Relaxed structures from a DFT study of Bi on S's site in Zn4SeS3 (P-43m)

They can include metastable forms and reference structures, such as a clean host or a free molecule. Learned potentials proposed many of the starting structures, and made any amorphous part.

A periodic cell (BiS35Se12Zn48, charge +2, atomic moments summing to 0.7 μB), relaxed in r2SCAN:
96
Lattice="5.4591 10.9182 5.4591 5.4591 5.4591 -10.9182 -5.4591 10.9182 -5.4591" pbc="T T T"
S 2.751 10.89 -13.616
Zn 3.988 12.294 -12.279
Zn 1.386 14.959 -12.341
Zn 1.749 20.64 -12.175
Se -0.016 16.457 -10.997
Se 5.468 5.486 -10.904
S 2.731 13.65 -10.907
S 2.8 19.081 -10.896
Se 5.517 10.62 -10.62
Zn 3.39 9.633 -9.669
Zn 1.283 12.41 -9.566
Zn -1.461 15.018 -9.551
Zn 4.087 14.993 -9.522
Zn 1.395 17.808 -9.514
Zn 4.079 20.463 -9.509
Zn 6.921 12.311 -9.445
Bi 5.508 8.483 -8.477
S -2.706 10.934 -8.204
S 5.461 13.63 -8.206
S -0.032 13.737 -8.231
S 2.716 16.374 -8.232
S 5.421 19.08 -8.23
S 2.711 21.84 -8.211
S 5.458 24.559 -8.191
S 2.546 11.043 -8.15
Zn 1.314 9.521 -6.851
Zn -1.311 12.285 -6.936
Zn 4.053 12.348 -6.872
Zn 1.412 14.995 -6.872
Zn 6.853 14.971 -6.879
Zn 4.026 17.775 -6.886
Zn 1.393 20.437 -6.869
Zn 6.741 20.452 -6.944
Zn 4.024 23.242 -6.88
Zn 3.642 6.631 -6.662
S 8.006 19.027 -5.605
Se 5.461 10.896 -5.512
S 2.706 13.633 -5.475
S -2.583 13.653 -5.527
S 8.197 13.653 -5.472
Se 5.393 16.328 -5.506
Se 0.039 16.397 -5.468
S 2.729 19.112 -5.48
Se 5.423 21.851 -5.484
S -2.721 8.189 -5.443
S 2.652 8.225 -5.415
Se -0.021 10.9 -5.414
Zn -3.709 12.122 -4.269
Zn 6.86 12.326 -4.074
Zn -1.298 14.977 -4.063
Zn 4.022 14.959 -4.068
Zn 9.533 14.95 -4.073
Zn 6.731 17.742 -4.106
Zn 1.427 17.789 -4.057
Zn 4.043 20.429 -4.083
Zn 1.338 6.816 -4.03
Zn -1.351 9.422 -4.023
Zn 4.089 9.521 -4.045
Zn 1.414 12.306 -4.049
S 5.416 13.61 -2.761
S 8.094 16.331 -2.808
S 0.011 2.728 -2.736
S 2.696 5.469 -2.71
S 5.45 8.181 -2.731
S -2.653 10.862 -2.696
S 2.735 10.891 -2.734
S 0.04 13.642 -2.716
S 2.731 16.375 -2.733
S -2.539 16.467 -2.721
S 5.432 19.103 -2.743
S 0.06 19.159 -2.734
S 0.013 8.101 -2.627
Zn 1.432 3.991 -1.41
Zn 4.071 6.842 -1.391
Zn 1.441 9.498 -1.373
Zn -1.323 12.303 -1.393
Zn 4.049 12.286 -1.393
Zn 6.771 14.926 -1.425
Zn 1.427 14.984 -1.389
Zn 4.034 17.773 -1.41
Zn 1.447 20.462 -1.405
Zn -1.264 17.868 -1.347
S 2.731 8.144 0.015
Se 0.043 10.897 0.003
Se 5.46 10.907 -0.001
S 2.74 13.638 0.002
S 8.162 13.671 -0.029
Se 0.049 16.384 0.027
Se 5.437 16.372 -0.016
Zn 4.061 9.505 1.39
Zn 1.419 12.317 1.404
Zn 6.87 12.311 1.388
Zn 4.063 14.96 1.384
Zn 1.431 17.778 1.422
S 2.736 10.903 2.724
Zn 4.069 12.311 4.014

A periodic cell (BiS17Se6Zn24, charge +2, atomic moments summing to 0.7 μB), relaxed in r2SCAN:
48
Lattice="-5.4591 -5.4591 5.4591 -5.4591 5.4591 5.4591 -5.4591 0 -10.9182" pbc="T T T"
Zn -7.469 1.237 -6.742
Se -5.448 0.212 -5.745
S -8.111 -2.73 -5.534
S -8.402 2.743 -5.378
Se -11.003 -0.195 -5.307
Zn -9.202 -4.27 -4.257
Zn -6.813 -1.362 -4.162
Zn -9.645 1.345 -3.993
S -2.78 -0.064 -2.768
S -8.107 0.037 -2.829
S -5.447 2.662 -2.79
S -10.978 2.718 -2.731
Bi -10.91 -2.923 -2.597
Zn -9.508 4.031 -1.487
Zn -4.092 -1.441 -1.419
Zn -12.297 1.338 -1.446
Zn -6.843 1.421 -1.418
Zn -9.142 -1.248 -1.254
Se -10.896 -0.089 -0.076
S -8.231 2.711 -0.056
S -8.077 -2.794 0.02
Se -5.531 -0.059 -0.044
Se -0.101 0.03 0.078
Zn -12.267 -1.517 1.336
Zn -9.485 -4.08 1.367
Zn -6.86 -1.404 1.447
Zn -1.486 -1.446 1.419
Zn -4.225 1.344 1.388
Zn -9.518 1.367 1.356
Zn -6.904 4.008 1.373
S -10.916 2.74 2.622
S -13.529 -0.104 2.686
S -2.968 -0.141 2.7
S -8.227 -0.028 2.727
S -5.562 -2.8 2.756
S -5.558 2.658 2.767
Zn -6.957 -4.122 4.038
Zn -9.604 -1.412 3.991
Zn -12.254 1.381 3.992
Zn -4.193 -1.546 4.093
Zn -6.936 1.324 4.117
Zn -4.25 4.043 4.084
S -8.363 -2.831 5.404
Se -10.949 -0.047 5.444
S -8.247 2.686 5.473
Zn -7.399 -1.27 6.691
Zn -9.631 1.407 6.847
S -8.356 0.015 8.269

A periodic cell (BiS17Se6Zn24, charge +2, atomic moments summing to 0.7 μB), relaxed in r2SCAN:
48
Lattice="-5.4591 -5.4591 5.4591 -5.4591 5.4591 5.4591 -5.4591 0 -10.9182" pbc="T T T"
Zn -6.888 -1.414 -9.481
Zn -7.319 1.276 -6.743
Se -5.398 0.191 -5.686
S -8.034 -2.701 -5.535
Se -10.969 -5.396 -5.375
S -8.333 2.757 -5.389
Se -10.939 -0.208 -5.242
Zn -9.156 -4.211 -4.251
Zn -6.744 -1.33 -4.142
Zn -9.564 1.376 -3.973
S -8.039 0.07 -2.801
Bi -10.869 -2.737 -2.73
S -2.734 -0.021 -2.747
S -10.912 2.752 -2.729
Zn -12.236 1.373 -1.453
Zn -9.456 4.064 -1.469
Zn -4.035 -1.414 -1.405
Zn -6.787 1.46 -1.394
Zn -9.109 -1.219 -1.252
Se -10.852 -0.049 -0.057
S -8.046 -2.76 0.029
Se -5.476 -0.034 -0.028
S -8.178 2.743 -0.033
Zn -12.241 -1.475 1.343
Zn -9.452 -4.046 1.378
Zn -9.469 1.407 1.38
Zn -4.177 1.371 1.412
Zn -6.864 4.035 1.408
Zn -6.818 -1.377 1.45
S -10.872 -2.758 2.674
S -13.495 -0.058 2.698
S -2.894 -0.091 2.719
S -8.182 -0.006 2.74
S -10.871 2.761 2.657
S -5.51 -2.754 2.771
S -5.513 2.679 2.797
Zn -9.573 -1.38 3.996
Zn -12.217 1.409 4.017
Zn -6.906 -4.078 4.053
Zn -4.118 -1.509 4.106
Zn -6.9 1.339 4.135
Zn -4.194 4.064 4.104
S -8.344 -2.802 5.403
Se -10.91 -0.02 5.468
S -8.191 2.714 5.494
Zn -7.402 -1.26 6.727
Zn -9.589 1.446 6.86
S -8.331 0.061 8.288

A periodic cell (BiS17Se6Zn24, charge +5), relaxed in r2SCAN:
48
Lattice="-5.4591 -5.4591 5.4591 -5.4591 5.4591 5.4591 -5.4591 0 -10.9182" pbc="T T T"
Zn -7.376 1.057 -6.585
S -8.251 -2.698 -5.562
Se -5.479 0.1 -5.574
S -8.312 2.79 -5.515
Zn -9.252 -4.389 -4.474
Zn -6.818 -1.446 -4.299
Zn -9.729 1.562 -4.182
Zn -4.19 1.314 -3.957
S -5.506 -2.724 -2.796
S -8.216 -0.034 -2.782
S -2.764 0.018 -2.77
S -5.539 2.734 -2.786
S -11.002 2.753 -2.744
Bi -10.018 -1.642 -1.743
Zn -12.422 1.442 -1.53
Zn -9.61 4.055 -1.469
Zn -6.791 -1.356 -1.388
Zn -3.916 -1.399 -1.409
Zn -6.856 1.6 -1.301
S -8.256 -2.702 -0.105
Se -5.461 0.045 0.004
Se -0.16 0.024 -0.001
Se -11.043 0.061 0.006
S -8.292 2.803 -0.029
Zn -9.405 1.357 1.321
Zn -12.409 -1.467 1.388
Zn -1.485 -1.412 1.4
Zn -6.919 4.076 1.373
Zn -4.057 1.55 1.518
Zn -6.861 -1.25 1.574
S -5.586 -2.754 2.686
S -2.889 -0.056 2.673
S -13.716 -0.039 2.67
S -5.595 2.719 2.719
S -8.289 0.022 2.778
Zn -6.946 -4.032 4.031
Zn -4.231 -1.452 3.977
Zn -9.663 -1.397 4.022
Zn -12.32 1.225 3.951
Zn -4.276 4.088 4.009
Zn -6.913 1.397 4.091
S -8.336 -2.753 5.387
Se -5.501 -0.064 5.495
Se -10.988 0 5.45
S -8.235 2.707 5.475
Zn -7.39 -1.053 6.489
Zn -9.631 1.446 6.822
S -8.347 0.023 8.206

A periodic cell (BiS35Se12Zn48, charge +5), relaxed in r2SCAN:
96
Lattice="5.4591 10.9182 5.4591 5.4591 5.4591 -10.9182 -5.4591 10.9182 -5.4591" pbc="T T T"
Zn 1.401 14.9 -12.307
Zn 4.191 23.473 -12.171
Se 0.029 16.414 -10.976
S 2.765 19.11 -10.995
S 2.741 13.622 -10.919
Se 5.48 16.351 -10.895
Zn 3.623 9.846 -9.897
Zn 1.351 12.338 -9.546
Zn -1.419 14.972 -9.532
Zn 4.037 14.965 -9.535
Zn 1.266 17.648 -9.334
Zn 4.16 20.574 -9.283
S 2.684 10.927 -8.163
S 0.007 13.68 -8.223
S 5.464 13.674 -8.171
S 2.75 16.369 -8.19
S 5.45 19.068 -8.195
S 5.464 24.537 -8.175
S 2.701 21.859 -8.14
Bi 6.431 9.245 -7.151
Zn -1.351 12.297 -6.966
Zn 1.314 9.503 -6.88
Zn 4.008 12.389 -6.923
Zn 1.397 14.973 -6.883
Zn 6.869 15.03 -6.859
Zn 6.81 20.433 -6.885
Zn 4.042 17.777 -6.827
Zn 1.39 20.433 -6.798
Zn 4.062 23.245 -6.803
Zn 3.6 6.481 -6.532
S 2.724 2.745 -5.467
S 2.675 8.219 -5.451
Se -0.023 10.933 -5.462
S -2.718 13.636 -5.546
S 2.738 13.668 -5.473
Se 0.028 16.411 -5.485
Se 5.448 16.374 -5.47
Se 10.863 16.364 -5.481
S 2.731 19.105 -5.454
S 8.13 19.054 -5.506
Se 5.455 21.817 -5.459
Se 5.399 10.96 -5.422
S 8.172 13.688 -5.429
Zn -3.689 11.927 -4.463
Zn -1.301 14.886 -4.278
Zn 1.534 12.207 -4.18
Zn -1.326 9.431 -4.089
Zn 4.093 14.978 -4.07
Zn 1.432 17.778 -4.06
Zn 6.788 17.775 -4.058
Zn 4.042 20.433 -4.063
Zn 1.356 6.817 -4.036
Zn 4.003 9.46 -3.997
Zn 6.928 12.359 -4.011
Zn 9.552 14.963 -4.011
S -2.723 10.827 -2.755
S 5.431 13.597 -2.759
S 8.112 16.318 -2.773
S 2.771 16.395 -2.757
S 0.011 19.11 -2.762
S -2.691 5.433 -2.694
S 2.736 5.459 -2.749
S 0.01 8.151 -2.706
S 5.451 8.205 -2.704
S 2.726 10.899 -2.714
S 0.023 13.646 -2.732
S -2.697 16.321 -2.726
S 5.435 19.102 -2.744
S 2.723 21.827 -2.738
Zn 1.393 4.039 -1.504
Zn -1.314 12.099 -1.498
Zn -1.365 6.84 -1.371
Zn 4.027 6.841 -1.407
Zn 1.395 9.489 -1.399
Zn 4.075 12.278 -1.393
Zn 6.79 14.898 -1.401
Zn 1.65 14.984 -1.384
Zn 4.089 17.771 -1.397
Zn 1.4 20.433 -1.428
Zn -1.238 15.031 -1.348
Se 0.069 5.389 0.05
S 2.756 8.196 -0.001
Se 5.47 10.928 0.016
S 2.771 13.612 0.026
Se 5.463 16.363 -0.015
S 2.739 19.107 -0.02
Se 0.101 16.42 0.056
Zn 1.313 7.023 1.308
Zn 4.064 9.557 1.401
Zn 1.42 12.311 1.405
Zn 6.882 12.314 1.391
Zn 4.09 14.986 1.393
Zn 1.598 17.906 1.558
S 2.739 10.927 2.728
S 5.465 13.642 2.695
Zn 4.07 12.349 3.995

A periodic cell (BiS17Se6Zn24, charge +4, atomic moments summing to 0.7 μB), relaxed in r2SCAN:
48
Lattice="-5.4591 -5.4591 5.4591 -5.4591 5.4591 5.4591 -5.4591 0 -10.9182" pbc="T T T"
Se -5.551 0.098 -10.784
Zn -6.911 -1.395 -9.46
Zn -9.556 -1.522 -6.764
Zn -7.268 1.051 -6.559
Se -5.342 0.101 -5.604
S -8.04 -2.723 -5.466
S -8.307 2.735 -5.481
Se -10.902 -0.308 -5.013
Zn -9.08 -4.402 -4.385
Zn -6.632 -1.378 -4.149
Zn -9.508 1.462 -3.956
S -7.942 0.099 -2.856
Bi -10.886 -2.002 -2.727
S -2.721 -0.039 -2.743
S -10.906 2.782 -2.743
Zn -12.301 1.461 -1.53
Zn -9.451 4.062 -1.472
Zn -4.039 -1.41 -1.412
Zn -6.691 1.509 -1.423
Zn -8.612 -0.987 -1.026
Se -10.901 -0.295 -0.45
S -8.146 2.724 -0.078
S -7.997 -2.817 0.043
Se -5.469 -0.034 -0.034
Zn -12.265 -1.516 1.293
Zn -9.444 -4.072 1.404
Zn -4.183 1.357 1.442
Zn -9.315 1.497 1.436
Zn -6.861 4.046 1.391
Zn -6.757 -1.401 1.46
S -10.847 -2.714 2.612
S -13.478 -0.072 2.678
S -8.184 -0.044 2.721
S -10.837 2.687 2.651
S -5.508 -2.726 2.832
S -2.886 -0.075 2.765
S -5.514 2.695 2.789
Zn -6.916 -4.085 4.042
Zn -9.598 -1.4 3.998
Zn -12.183 1.367 4.002
Zn -7.068 1.525 3.977
Zn -4.259 4.093 4.127
S -8.36 -2.827 5.404
Se -10.898 -0.029 5.472
S -8.217 2.727 5.519
Zn -7.708 -1.024 6.493
Zn -9.666 1.496 6.861
S -8.405 0.099 8.289

A periodic cell (BiS17Se6Zn24, charge +5), relaxed in HSE06 with forces of up to 0.14 eV/Å left:
48
Lattice="-5.4591 -5.4591 5.4591 -5.4591 5.4591 5.4591 -5.4591 0 -10.9182" pbc="T T T"
Zn -7.38 1.042 -6.58
Se -5.481 0.083 -5.564
S -8.255 -2.729 -5.537
S -8.324 2.766 -5.497
Se -10.952 -0.1 -5.4
Zn -9.272 -4.412 -4.443
Zn -6.816 -1.466 -4.288
Zn -9.734 1.534 -4.156
Zn -4.205 1.284 -3.928
S -5.512 -2.749 -2.774
S -8.229 -0.065 -2.755
S -5.549 2.711 -2.763
S -2.77 -0.01 -2.749
S -11.012 2.724 -2.719
Bi -10.009 -1.67 -1.722
Zn -12.434 1.408 -1.507
Zn -9.614 4.023 -1.45
Zn -6.792 -1.381 -1.374
Zn -3.918 -1.426 -1.378
Zn -6.87 1.565 -1.287
S -8.271 -2.724 -0.093
Se -11.041 0.029 0.02
Se -5.463 0.018 0.022
Se -0.173 -0.002 0.015
S -8.299 2.774 -0.006
Zn -12.417 -1.495 1.402
Zn -1.489 -1.442 1.416
Zn -9.411 1.328 1.351
Zn -6.927 4.05 1.393
Zn -4.069 1.528 1.537
Zn -6.876 -1.283 1.575
S -5.594 -2.78 2.696
S -13.721 -0.067 2.69
S -2.899 -0.085 2.685
S -5.607 2.691 2.742
S -8.29 -0.01 2.803
Zn -6.951 -4.054 4.045
Zn -4.229 -1.488 3.995
Zn -9.666 -1.423 4.047
Zn -12.323 1.195 3.972
Zn -4.287 4.06 4.031
Zn -6.907 1.358 4.118
S -8.34 -2.782 5.408
Se -10.991 -0.025 5.477
S -8.237 2.672 5.496
Zn -7.379 -1.092 6.519
Zn -9.633 1.414 6.847
S -8.352 -0.014 8.229

A periodic cell (BiS17Se6Zn24, charge +4, net moment 1 μB), relaxed in HSE06 with forces of up to 0.14 eV/Å left:
48
Lattice="-5.4591 -5.4591 5.4591 -5.4591 5.4591 5.4591 -5.4591 0 -10.9182" pbc="T T T"
Zn -7.209 1.2 -6.604
Se -5.438 0.034 -5.552
S -8.211 -2.715 -5.549
S -8.359 2.756 -5.447
Zn -9.238 -4.38 -4.447
Zn -6.869 -1.377 -4.241
Zn -9.674 1.425 -4.068
Zn -4.2 1.263 -3.91
S -5.546 -2.735 -2.757
S -8.137 0.046 -2.813
S -2.77 -0.033 -2.715
S -11.003 2.721 -2.743
Bi -10.247 -2.039 -1.657
Zn -12.391 1.394 -1.508
Zn -9.593 3.994 -1.456
Zn -6.998 -1.354 -1.376
Zn -3.993 -1.45 -1.376
Zn -6.896 1.552 -1.434
S -8.312 -2.79 -0.073
Se -11.021 -0.044 -0.049
Se -5.507 0.011 -0.016
Se -0.148 0.019 0.019
S -8.266 2.745 -0.025
Zn -9.463 1.329 1.312
Zn -12.414 -1.463 1.381
Zn -1.483 -1.412 1.428
Zn -6.939 4.037 1.395
Zn -4.094 1.482 1.518
Zn -6.879 -1.266 1.577
S -10.959 -2.692 2.674
S -5.579 -2.747 2.711
S -13.719 -0.054 2.697
S -2.833 -0.018 2.732
S -5.592 2.697 2.74
S -8.296 0.027 2.791
Zn -6.942 -4.049 4.043
Zn -9.647 -1.396 4.049
Zn -4.182 -1.447 4.007
Zn -12.326 1.212 3.992
Zn -6.907 1.384 4.122
Zn -4.264 4.045 4.054
S -8.346 -2.788 5.409
Se -5.504 -0.086 5.502
Se -10.991 -0.023 5.492
S -8.239 2.695 5.509
Zn -7.371 -1.096 6.512
Zn -9.63 1.423 6.859
S -8.345 -0.015 8.229

A periodic cell (BiS17Se6Zn24, charge +3), relaxed in HSE06 with forces of up to 0.12 eV/Å left:
48
Lattice="-5.4591 -5.4591 5.4591 -5.4591 5.4591 5.4591 -5.4591 0 -10.9182" pbc="T T T"
Zn -6.927 -1.373 -9.406
Zn -9.58 -1.534 -6.716
Zn -7.342 1.233 -6.67
Se -5.379 0.221 -5.708
S -7.981 -2.708 -5.493
S -8.434 2.738 -5.409
Se -11.022 -5.267 -5.216
Se -10.962 -0.373 -4.985
Zn -9.087 -4.218 -4.235
Zn -6.622 -1.293 -4.209
Zn -9.578 1.375 -3.917
S -7.91 0.137 -2.869
Bi -10.953 -2.3 -2.742
S -2.741 -0.01 -2.729
S -10.929 2.763 -2.704
Zn -12.305 1.371 -1.52
Zn -9.468 4.101 -1.487
Zn -4.036 -1.396 -1.382
Zn -6.705 1.524 -1.424
Zn -8.709 -1.171 -1.253
Se -10.947 -0.475 -0.587
S -8.159 2.758 -0.074
S -7.969 -2.806 0.048
Se -5.49 -0.016 -0.021
Zn -12.29 -1.542 1.251
Zn -9.45 -4.05 1.373
Zn -6.867 4.056 1.427
Zn -6.793 -1.372 1.466
Zn -4.228 1.38 1.473
Zn -9.243 1.579 1.534
S -10.85 -2.692 2.606
S -10.849 2.744 2.646
S -13.443 -0.079 2.666
S -2.953 -0.079 2.791
S -8.168 -0.014 2.771
S -5.553 -2.704 2.857
S -5.557 2.696 2.867
Zn -9.605 -1.372 4.002
Zn -12.177 1.371 4
Zn -6.945 -4.065 4.096
Zn -6.952 1.378 4.19
Zn -4.322 4.148 4.203
S -8.431 -2.815 5.412
Se -10.906 -0.017 5.491
S -8.212 2.742 5.552
Zn -7.696 -1.202 6.743
Zn -9.687 1.532 6.884
S -8.505 0.135 8.329

A periodic cell (BiS17Se6Zn24, charge +2, net moment 1 μB), relaxed in HSE06 with forces of up to 0.18 eV/Å left:
48
Lattice="-5.4591 -5.4591 5.4591 -5.4591 5.4591 5.4591 -5.4591 0 -10.9182" pbc="T T T"
Zn -6.916 -1.382 -9.455
Zn -9.591 -1.463 -6.78
Zn -7.278 1.235 -6.625
Se -5.405 0.104 -5.569
S -8.065 -2.706 -5.49
Se -10.993 -0.07 -5.363
S -8.419 2.744 -5.366
Se -10.981 -5.299 -5.26
Zn -9.182 -4.14 -4.142
Zn -6.713 -1.362 -4.143
Zn -9.648 1.365 -3.965
S -8 0.113 -2.847
S -2.734 -0.011 -2.719
S -10.962 2.751 -2.691
Bi -11.034 -2.471 -2.476
Zn -12.338 1.358 -1.487
Zn -9.507 4.081 -1.457
Zn -4.058 -1.386 -1.385
Zn -6.749 1.482 -1.416
Zn -8.802 -1.239 -1.264
Se -10.973 -0.46 -0.482
S -8.183 2.744 -0.06
Se -5.476 0.007 -0.007
S -7.987 -2.811 0.083
Zn -12.311 -1.52 1.319
Zn -9.475 -4.061 1.403
Zn -6.871 4.075 1.401
Zn -6.786 -1.362 1.472
Zn -4.164 1.418 1.452
Zn -9.327 1.526 1.481
S -10.865 -2.704 2.66
S -13.506 -0.064 2.708
S -8.19 0.004 2.731
S -10.881 2.714 2.672
S -5.513 -2.73 2.809
S -2.884 -0.052 2.76
S -5.529 2.755 2.792
Zn -9.561 -1.374 4.025
Zn -12.207 1.351 4.035
Zn -6.915 -4.058 4.094
Zn -6.883 1.403 4.12
Zn -4.236 4.138 4.155
S -8.327 -2.765 5.435
Se -10.899 -0.02 5.477
S -8.207 2.756 5.488
Zn -7.338 -1.175 6.708
Zn -9.629 1.504 6.844
S -8.42 0.096 8.25

A periodic cell (BiS17Se6Zn24, charge +1, net moment 2 μB), relaxed in HSE06:
48
Lattice="-5.4591 -5.4591 5.4591 -5.4591 5.4591 5.4591 -5.4591 0 -10.9182" pbc="T T T"
Zn -7.197 1.234 -6.706
S -8.074 -2.705 -5.52
Se -5.435 0.053 -5.531
Se -10.941 -5.41 -5.398
Se -10.952 -0.046 -5.412
S -8.297 2.753 -5.409
Zn -9.177 -4.225 -4.223
Zn -6.776 -1.382 -4.084
Zn -9.572 1.386 -4.018
S -8.078 0.072 -2.786
Bi -10.914 -2.74 -2.736
S -2.727 -0.023 -2.733
S -10.915 2.751 -2.734
Zn -12.264 1.386 -1.454
Zn -4.055 -1.402 -1.4
Zn -6.799 1.454 -1.394
Zn -9.496 4.06 -1.425
Zn -9.15 -1.228 -1.246
Se -10.884 -0.04 -0.057
S -8.08 -2.767 0.049
Se -5.471 -0.015 -0.014
S -8.186 2.733 -0.018
Zn -9.483 -4.075 1.391
Zn -12.256 -1.469 1.354
Zn -6.826 -1.372 1.447
Zn -1.419 -1.401 1.417
Zn -9.505 1.399 1.376
Zn -4.124 1.391 1.401
Zn -6.862 4.055 1.39
S -10.876 -2.747 2.688
S -13.522 -0.078 2.732
S -2.851 -0.077 2.715
S -8.187 0.019 2.727
S -10.892 2.726 2.706
S -5.483 2.727 2.743
S -5.5 -2.743 2.762
Zn -9.552 -1.371 4.003
Zn -12.25 1.389 4.049
Zn -6.89 -4.074 4.061
Zn -4.117 -1.468 4.097
Zn -6.869 1.401 4.076
Zn -4.14 4.076 4.075
S -8.296 -2.765 5.398
Se -10.902 -0.014 5.467
S -8.19 2.735 5.467
Zn -7.226 -1.234 6.703
Zn -9.576 1.457 6.845
S -8.3 0.072 8.234

A periodic cell (BiS17Se6Zn24, net moment 1 μB), relaxed in HSE06:
48
Lattice="-5.4591 -5.4591 5.4591 -5.4591 5.4591 5.4591 -5.4591 0 -10.9182" pbc="T T T"
Zn -6.852 -1.385 -9.51
Zn -9.531 -1.432 -6.833
Zn -7.093 1.323 -6.688
S -8.068 -2.715 -5.55
Se -5.455 0.005 -5.467
S -8.301 2.75 -5.378
Zn -9.319 -4.143 -4.259
Zn -6.835 -1.401 -4.046
Zn -9.563 1.363 -4.003
S -5.457 2.715 -2.772
Bi -10.881 -2.728 -2.735
S -5.458 -2.72 -2.708
S -8.144 0.02 -2.716
S -2.728 -0.034 -2.736
S -10.913 2.744 -2.734
Zn -12.259 1.363 -1.459
Zn -6.849 -4.067 -1.4
Zn -4.058 -1.396 -1.384
Zn -6.834 1.429 -1.4
Zn -9.512 4.08 -1.424
Zn -9.31 -1.333 -1.194
Se -10.892 0.033 0.03
Se -5.469 -0.007 -0.002
S -8.19 2.745 -0.02
S -8.078 -2.763 0.11
Zn -9.504 -4.081 1.4
Zn -12.292 -1.421 1.369
Zn -9.515 1.447 1.411
Zn -4.074 1.386 1.384
Zn -6.854 4.059 1.377
Zn -6.813 -1.371 1.469
S -13.594 -0.026 2.712
S -8.184 0.035 2.73
S -2.785 -0.032 2.725
S -5.464 2.718 2.699
S -5.456 -2.74 2.763
Zn -6.863 -4.088 4.046
Zn -9.565 -1.371 3.982
Zn -4.082 4.04 4.022
Zn -6.852 1.426 4.063
S -8.299 -2.773 5.335
Se -5.462 5.429 5.422
Se -10.907 -0.004 5.451
Se -5.478 -0.009 5.458
S -8.183 2.742 5.47
Zn -7.107 -1.349 6.666
Zn -9.543 1.431 6.85
S -8.233 0.023 8.174

A periodic cell (BiS17Se6Zn24, charge -1), relaxed in HSE06:
48
Lattice="-5.4591 -5.4591 5.4591 -5.4591 5.4591 5.4591 -5.4591 0 -10.9182" pbc="T T T"
Zn -6.851 -1.391 -9.519
Zn -9.551 -1.449 -6.812
Zn -6.965 1.262 -6.766
S -8.13 -2.753 -5.502
Se -5.463 -0.083 -5.393
S -8.239 2.706 -5.425
Zn -9.411 -4.195 -4.163
Zn -6.89 -1.439 -4.009
Zn -9.544 1.387 -4.034
Bi -10.917 -2.739 -2.732
S -5.477 -2.729 -2.67
S -2.727 -0.022 -2.733
S -8.13 0.072 -2.712
S -10.915 2.736 -2.733
Zn -6.896 -4.074 -1.392
Zn -4.068 -1.384 -1.386
Zn -12.291 1.386 -1.438
Zn -6.813 1.448 -1.401
Zn -9.523 4.07 -1.408
Zn -9.407 -1.295 -1.292
Se -5.46 0.009 0.009
S -8.181 2.739 -0.002
S -8.129 -2.727 0.073
Se -10.905 0.069 0.05
Zn -12.282 -1.446 1.346
Zn -9.508 -4.086 1.374
Zn -6.84 -1.375 1.444
Zn -4.018 1.387 1.385
Zn -9.532 1.46 1.429
Zn -6.85 4.075 1.376
S -10.883 -2.736 2.69
S -13.576 -0.087 2.721
S -2.8 -0.09 2.727
S -8.186 0.045 2.726
S -5.439 2.733 2.659
S -5.492 -2.733 2.759
Zn -9.537 -1.375 4.006
Zn -6.841 1.462 4.022
Zn -4.026 4.017 4.003
Zn -6.866 -4.084 4.076
S -8.248 -2.725 5.376
Se -10.911 0.009 5.445
Se -5.471 0.066 5.397
S -8.194 2.742 5.45
Se -5.453 5.375 5.384
Zn -6.967 -1.297 6.744
Zn -9.559 1.45 6.853
S -8.247 0.067 8.161

A periodic cell (BiS17Se6Zn24, charge +3, net moment 2 μB), relaxed in HSE06:
48
Lattice="-5.4591 -5.4591 5.4591 -5.4591 5.4591 5.4591 -5.4591 0 -10.9182" pbc="T T T"
Zn -7.284 1.078 -6.518
S -8.122 -2.698 -5.466
Se -5.408 0.044 -5.499
Se -10.94 -0.017 -5.435
S -8.354 2.749 -5.408
Zn -9.145 -4.383 -4.378
Zn -6.744 -1.405 -4.079
Zn -9.634 1.397 -3.983
S -8.049 0.098 -2.825
S -2.741 -0.016 -2.73
S -10.958 2.76 -2.714
Bi -11.107 -2.248 -2.262
Zn -12.365 1.439 -1.499
Zn -4.049 -1.399 -1.392
Zn -6.745 1.483 -1.409
Zn -9.53 4.056 -1.437
Zn -8.725 -0.983 -1
Se -10.992 -0.292 -0.313
S -8.193 2.728 -0.064
Se -5.469 -0.01 -0.015
S -8.04 -2.8 0.074
Se -0.092 0.056 0.081
Zn -9.489 -4.063 1.428
Zn -12.338 -1.519 1.413
Zn -1.463 -1.416 1.43
Zn -4.146 1.413 1.424
Zn -6.888 4.071 1.388
Zn -6.766 -1.386 1.479
Zn -9.32 1.529 1.512
S -10.866 -2.707 2.683
S -13.569 -0.042 2.733
S -8.181 -0.022 2.729
S -2.837 -0.038 2.731
S -10.887 2.698 2.694
S -5.528 2.732 2.732
S -5.485 -2.754 2.786
Zn -6.913 -4.057 4.047
Zn -9.554 -1.379 4.038
Zn -12.231 1.372 4.042
Zn -4.122 -1.458 4.081
Zn -6.883 1.418 4.073
Zn -4.232 4.075 4.075
S -8.282 -2.769 5.436
Se -10.92 -0.025 5.468
S -8.208 2.728 5.47
Zn -7.321 -1.066 6.547
Zn -9.612 1.47 6.823
S -8.354 0.055 8.233
